{"formula": "Au1 Cs4 H3", "sg": "Fmmm", "case": "Fmm2 order", "xc": "TPSSh", "remark": "doubtful: it includes the strain energy of another functional's geometry", "relative energy vs. Pmmm ordering [meV/atom]": 1.904}
{"formula": "In2 Ni1 Pd1", "sg": "Pmmm", "case": "P4/mmm order", "xc": "SevenNet-0 (machine-learned potential)", "relative energy vs. Pmmm ordering [meV/atom]": 14.07}
{"formula": "Pd1 Pt1 V1", "sg": "Fddd", "xc": "DFT-LDA", "remark": "doubtful: it includes the strain energy of another functional's geometry", "relative energy vs. Pmmm ordering [meV/atom]": -9.043}
{"formula": "VZnHgGa", "sg": "Pmma", "xc": "r2SCAN+rVV10", "remark": "doubtful: it includes the strain energy of another functional's geometry", "relative energy vs. Pmmm ordering [meV/atom]": 8.431}
{"formula": "Mn4 Ta1 Ti3", "sg": "Fmmm", "xc": "HISS", "remark": "doubtful: it includes the strain energy of another functional's geometry", "relative energy vs. Pmmm ordering [meV/atom]": -6.028}